Computed values

formula & space group & system & functional & remark & result \\
\hline
zincblende GaAs & - & Os dopant on a Ga site, in its lowest form at each charge & DFT-HSE06 & the spin is unsure & min eig(Pij), elastic dipole tensor, q = -1, EF − E_VBM = 0 (positive for expansion) -4.5 eV; middle principal elastic dipole moment at charge -1, Fermi level at VBM (sign convention: positive expands the crystal) 1.2 eV; largest principal elastic dipole component, q = -1, Fermi level referenced to and set at the VBM (positive sign for lattice dilation) 1.2 eV \\
wurtzite GaN & - & interstitial Mo, in the lowest form on its migration path & DFT-HSE06 & a rival form or path lies close; the supercell may bias an open shell's anisotropy; not checked against measurements & min eig(Pij), elastic dipole tensor, q = +2, EF − E_VBM = 0 (positive for expansion) 16.1 eV; middle principal elastic dipole moment at charge +2, Fermi level at VBM (sign convention: positive expands the crystal) 21.8 eV; largest principal elastic dipole component, q = +2, Fermi level referenced to and set at the VBM (positive sign for lattice dilation) 28.2 eV \\
cubic diamond (C) & - & O on a lattice site adjacent to Sn on a lattice site, in its lowest form at each charge & DFT-HSE06 & - & minimum principal component of the elastic dipole tensor for q = 0 (positive = expansive) 24.9 eV; second-largest principal component of the elastic dipole tensor for charge state 0 (positive if the defect expands the lattice) 49.6 eV; largest principal value of the elastic dipole tensor in charge state 0 (positive for lattice expansion) 81.2 eV \\
monoclinic HfO2 & P2_1/c & interstitial Rh, in its lowest form at each charge & DFT-HSE06 & not checked against measurements & min eig(Pij), elastic dipole tensor, q = +1, EF − E_VBM = 0 (positive for expansion) 5.4 eV; middle principal elastic dipole moment at charge +1, Fermi level at VBM (sign convention: positive expands the crystal) 12.2 eV; largest principal elastic dipole component, q = +1, Fermi level referenced to and set at the VBM (positive sign for lattice dilation) 18.2 eV \\